Calculated properties

Formula & Symmetry & System & Theory & Calculated E$_g$ [eV] \\
\hline
Zr6Al2GaN3 & C2/m & - & HSEsol & 0.0 \\
Cd1 Hg1 S3 Se1 Zn2 & Cm & - & WC & 0.7 \\
KCuTe & P63/mmc & (11-20) surface, 11.0 Å film & DFT-HSE06 & 2.2 \\
B2 Ca1 Pt6(10-11) slab & P6/mmm & slab thickness = 7.2 Å & DFT-HSE06 & 0.0 \\
Na5PO4Te & P4/nmm & - & DFT-HSE06 & 3.6 \\
Sc1 Sn1 Sr1 & - & (100) slab, ~7 Å thick, indexed on the ordered crystal's axes, outermost Sc replaced by Mn & DFT-r2SCAN & 0.0 \\
Ru2CuAl3 & Cmmm & (010) surface, 6.2 Å film & DFT-HSE06 & 0.0 \\
GaVO$_4$ (gallium vanadate) & C2/m & (001) facet, slab thickness = 12.4 Å & optB88-vdW & 2.3 \\